{"formula": "ZrCoGe", "sg": "Pnma", "case": "(010) surface, film 3.9 angstroms in thickness", "xc": "r2SCAN", "E_surf [J/m2]": 2.14}
{"formula": "Cs2IrCl4Br2", "sg": "I4/mmm", "case": "(100) surface, film 14.8 angstroms in thickness", "xc": "N12", "remark": "doubtful: it includes the strain energy of another functional's geometry", "E_surf [J/m2]": 0.05}
{"formula": "MgVN2", "sg": "R-3m", "case": "(10-10) surface, film 6.7 angstroms in thickness", "xc": "r2SCAN+D3(BJ)-ATM", "valence band maximum below the vacuum level [eV]": 4.44}
{"formula": "Nb3N", "sg": "Pnma", "case": "point defect Hf_{Nb} (14-fold site), substituted fraction x = 1/24", "xc": "LDA", "D(E) averaged from about 0.4 eV below to about 0.4 eV above EF [states/eV per atom]": 0.570}
{"formula": "Zn3STe2", "sg": "Imm2", "case": "(100) surface, film 12.4 angstroms in thickness", "xc": "r2SCAN", "valence band maximum below the vacuum level [eV]": 5.68}
{"formula": "TiMoSe3Te", "sg": "P3m1", "case": "point defect S_{Se} (site 2 of 3), substituted fraction x = 1/12", "xc": "rVV10", "substitution energy E_sub [eV]": -0.45}
{"formula": "V5Al2", "sg": "C2/m", "case": "(001) surface, film 19.9 angstroms in thickness", "xc": "PET-OMat-S (machine-learned potential)", "E_surf [J/m2]": 2.36}
{"formula": "In2AlAs3", "sg": "C2", "xc": "PET-OMAD-S (machine-learned potential)", "arithmetic mean of the Voigt and Reuss shear moduli [GPa]": 27.30, "Young's modulus E in the Hill approximation [GPa]": 70.71, "VRH Poisson's ratio": 0.295, "hardness (Vickers, empirical estimate) [GPa]": 4.122}
{"formula": "MgZn2O3", "sg": "C2221", "case": "(110) surface, film 8.6 angstroms in thickness", "xc": "PET-OMAD-S (machine-learned potential)", "E_surf [J/m2]": 1.76}
{"formula": "RuIrCu", "case": "(101) film, about 10 Å thick", "xc": "vdW-DF-C09", "work function [eV]": 4.70}
{"formula": "RuAl2", "sg": "Fddd", "xc": "rSCAN", "remark": "doubtful: it includes the strain energy of another functional's geometry", "ΔHf [eV per atom]": -0.77}
{"formula": "FeAlF6", "sg": "R-3", "case": "neutral point defect V_{Al}, supercell of 32 atoms", "xc": "HSE06", "calculated max. energy gap near EF [eV]": 3.561, "calculated HOMO-LUMO gap [eV]": 3.561, "net spin magnetic moment per cell [μB]": 17, "largest on-site spin moment [μB]": 4.308}
{"formula": "HfPd4Zn5", "sg": "P4/mmm", "case": "(110) surface, film 8.7 angstroms in thickness", "xc": "WC", "D(E) averaged from about 0.2 eV below to about 0.2 eV above EF [states/eV per atom]": 0.494}
{"formula": "Ta2SnO6", "sg": "C2/c", "case": "Nb substituting for Sn, 1 in 4", "xc": "vdW-DF-cx", "calculated max. energy gap near EF [eV]": 1.667, "calculated HOMO-LUMO gap [eV]": 0.276}
{"formula": "CsRbAuP", "sg": "Ama2", "case": "(010) surface, 7.6 Å film", "xc": "r2SCAN+D4", "E_surf [J/m2]": 0.41}
{"formula": "Mg6CuZn", "sg": "I4/mmm", "case": "(100) surface, film 4.4 angstroms in thickness", "xc": "HISS", "D(E) averaged from about 0.2 eV below to about 0.2 eV above EF [states/eV per atom]": 0.425}